We ran DFT-r2SCAN on a neutral Mo-on-Ti antisite in TiMoSi (space group Pnma) (24-atom cell) and found that its mean outward NN displacement Δr around the defect is -0.007 Å and its maximum atomic displacement in the host lattice is 0.022 Å.

When a neutral vacant antimony site (site 1 of 2) in monoclinic In3NPSb (space group Cm) (36-atom cell) is calculated with DFT-r2SCAN, the mean outward NN displacement Δr around the defect is -0.332 Å and the maximum atomic displacement in the host lattice is 0.995 Å.

We ran DFT-r2SCAN on a neutral Si vacancy (site 4 of 5) in SnSi11 (space group C222) (24-atom cell) and found that its mean outward NN displacement Δr around the defect is -0.164 Å and its maximum atomic displacement in the host lattice is 0.445 Å.

We ran DFT-r2SCAN on a neutral V-on-Ru antisite in V6MnRu (space group Amm2) (32-atom cell) and found that its mean outward NN displacement Δr around the defect is -0.004 Å and its maximum atomic displacement in the host lattice is 0.024 Å.

We ran DFT-r2SCAN on a neutral vacant sulfur site (next to 1 Al, 1 Mg and 2 Ti) in rhombohedral magnesium titanium aluminum sulfide (Mg2Ti3AlS8) (space group R-3m) (28-atom cell) and found that its mean outward NN displacement Δr around the defect is 0.121 Å and its maximum atomic displacement in the host lattice is 0.358 Å.

We ran DFT-r2SCAN on a neutral Ta vacancy (site 1 of 5) in HfTa7C8 (space group P2/m) (32-atom cell) and found that its mean outward NN displacement Δr around the defect is 0.051 Å and its maximum atomic displacement in the host lattice is 0.074 Å.

When a neutral vacant silicon site (next to 3 Ge and 1 Sn) in triclinic ordered Sn0.4Si0.2Ge0.4 (space group P1) (30-atom cell) is calculated with DFT-PBEsol, the mean outward NN displacement Δr around the defect is -0.423 Å and the maximum atomic displacement in the host lattice is 1.904 Å.

When a neutral vacant sulfur site (site 1 of 6) in triclinic NaYP2S6 (space group P-1) (40-atom cell) is calculated with DFT-r2SCAN, the mean outward NN displacement Δr around the defect is -0.254 Å and the maximum atomic displacement in the host lattice is 0.277 Å.

When a neutral vacant iron site in tetragonal Ta-V-Fe compound Ta6VFe (space group I4/mmm) (32-atom cell) is calculated with DFT-r2SCAN, the mean outward NN displacement Δr around the defect is -0.023 Å and the maximum atomic displacement in the host lattice is 0.051 Å.

When a neutral O vacancy (site 2 of 2) in Rh2MoO6 (space group P42/mnm) (36-atom cell) is calculated with DFT-r2SCAN, the mean outward NN displacement Δr around the defect is -0.089 Å and the maximum atomic displacement in the host lattice is 0.377 Å.

We ran DFT-r2SCAN on a neutral vacant silver site in orthorhombic Ti-Mo-Ir-Ag compound TiMo5IrAg (space group Pmm2) (32-atom cell) and found that its mean outward NN displacement Δr around the defect is -0.105 Å and its maximum atomic displacement in the host lattice is 0.164 Å.

We ran DFT-HSE06 on a neutral vacant selenium site (next to 3 Cd and 1 Mg) in triclinic Mg3Cd4S4Se3 (space group P1) (28-atom cell) and found that its mean outward NN displacement Δr around the defect is -0.327 Å and its maximum atomic displacement in the host lattice is 0.566 Å.

We ran r²SCAN+D3(BJ) on a neutral vacant copper site in tetragonal CaCu2Sb2O4Se2 (space group I4/mmm) (44-atom cell) and found that its mean outward NN displacement Δr around the defect is -0.051 Å and its maximum atomic displacement in the host lattice is 0.104 Å.

We ran DFT-PBEsol on a neutral Ag vacancy (site 1 of 2) in Ag2SiTe3 (space group P21/c) (24-atom cell) and found that its mean outward NN displacement Δr around the defect is -0.156 Å and its maximum atomic displacement in the host lattice is 0.287 Å.

We ran DFT-HSE06 on a neutral Ga-on-Al antisite (site 2 of 2) in GaAl2N3 (space group C2/m) (48-atom cell) and found that its mean outward NN displacement Δr around the defect is 0.036 Å and its maximum atomic displacement in the host lattice is 0.038 Å.

When a neutral vacant sulfur site (2-fold site) in orthorhombic calcium tin sulfide (CaSn2S4) (space group Ama2) (28-atom cell) is calculated with DFT-HSE06, the mean outward NN displacement Δr around the defect is -0.461 Å and the maximum atomic displacement in the host lattice is 0.725 Å.

When a neutral vacant niobium site (site 2 of 2) in monoclinic yttrium lutetium niobium oxide (YLuNb2O8) (space group P2) (24-atom cell) is calculated with DFT-r2SCAN (remark: doubtful: a label or description may not fit the structure that was computed), the mean outward NN displacement Δr around the defect is 0.171 Å.

We ran DFT-r2SCAN on a neutral vacant nitrogen site (next to 3 Mg, 1 Ti and 2 Zr) in monoclinic ordered MgZr0.5Ti0.5N2 (space group P2/m) (48-atom cell) and found that its mean outward NN displacement Δr around the defect is 0.071 Å and its maximum atomic displacement in the host lattice is 0.168 Å.

We ran DFT-r2SCAN on a neutral vacant molybdenum site (next to 8 Ta) in tetragonal Ti-Ta-Mo compound TiTa2Mo3 (space group P4/mmm) (24-atom cell) and found that its mean outward NN displacement Δr around the defect is -0.011 Å and its maximum atomic displacement in the host lattice is 0.030 Å.

We ran DFT-r2SCAN on a neutral sulfur-on-tellurium antisite defect (site 1 of 3) in orthorhombic Cd6STe5 (space group C222) (24-atom cell) and found that its mean outward NN displacement Δr around the defect is -0.212 Å and its maximum atomic displacement in the host lattice is 0.237 Å.

We ran DFT-r2SCAN on a neutral vacant platinum site in orthorhombic Ti3Pt2PdZn2Al (space group Amm2) (27-atom cell) and found that its mean outward NN displacement Δr around the defect is -0.056 Å and its maximum atomic displacement in the host lattice is 0.125 Å.

When a neutral V-on-Fe antisite in VFe4Au (space group F-43m) (24-atom cell) is calculated with DFT-PBEsol (remark: doubtful), the mean outward NN displacement Δr around the defect is -0.006 Å and the maximum atomic displacement in the host lattice is 0.059 Å.

When a neutral scandium-on-tin antisite defect in hexagonal scandium tin antimonide (Sc10Sn3Sb3) (space group P-62m) (32-atom cell) is calculated with DFT-r2SCAN, the mean outward NN displacement Δr around the defect is -0.008 Å and the maximum atomic displacement in the host lattice is 0.258 Å.

We ran DFT-HSE06 on a neutral vacant zinc site (site 4 of 4) in monoclinic ordered Mg0.5Zn0.5S0.875Se0.125 (space group Pm) (32-atom cell) and found that its mean outward NN displacement Δr around the defect is 0.208 Å and its maximum atomic displacement in the host lattice is 0.330 Å.

We ran DFT-r2SCAN on a neutral Ta vacancy (site 1 of 2) in HfTa2V3C6 (space group P4mm) (48-atom cell) and found that its mean outward NN displacement Δr around the defect is 0.006 Å and its maximum atomic displacement in the host lattice is 0.174 Å.

When a neutral vacant magnesium site in tetragonal Mg-Mn-Au compound Mg2MnAu9 (space group P4/mmm) (24-atom cell) is calculated with DFT-PBEsol, the mean outward NN displacement Δr around the defect is -0.035 Å and the maximum atomic displacement in the host lattice is 0.072 Å.

When a neutral selenium-on-tin antisite defect (site 2 of 4) in trigonal ordered Sn0.8Ge0.2S0.8Se1.2 (space group P3m1) (45-atom cell) is calculated with r²SCAN+D3(BJ), the mean outward NN displacement Δr around the defect is -0.036 Å and the maximum atomic displacement in the host lattice is 0.043 Å.

When a neutral vacant aluminum site (site 2 of 3) in triclinic ordered In0.25Al0.75As0.25Sb0.75 (space group P1) (32-atom cell) is calculated with DFT-r2SCAN, the mean outward NN displacement Δr around the defect is -0.147 Å and the maximum atomic displacement in the host lattice is 0.537 Å.

When a neutral vacant strontium site (10-fold site) in orthorhombic Sr2ZnAsBi (space group Cmc21) (30-atom cell) is calculated with DFT-r2SCAN (remark: doubtful: the result may have an error that comes from the set-up or the analysis), the mean outward NN displacement Δr around the defect is 0.168 Å.

We ran DFT-r2SCAN on a neutral Ag-on-As antisite (4-fold site) in Ba2Ag4BiAs3 (space group P-4m2) (30-atom cell) and found that its mean outward NN displacement Δr around the defect is 0.130 Å and its maximum atomic displacement in the host lattice is 0.248 Å.

When a neutral vacant rhodium site in rhombohedral Mg-Rh-Au-Cu compound Mg4Rh2AuCu (space group R-3m) (32-atom cell) is calculated with DFT-r2SCAN, the mean outward NN displacement Δr around the defect is -0.004 Å and the maximum atomic displacement in the host lattice is 0.086 Å.

When a neutral antimony-on-indium antisite defect (site 6 of 6) in triclinic indium gallium antimonide (In6GaSb7) (space group P1) (28-atom cell) is calculated with DFT-r2SCAN, the mean outward NN displacement Δr around the defect is 0.130 Å and the maximum atomic displacement in the host lattice is 0.167 Å.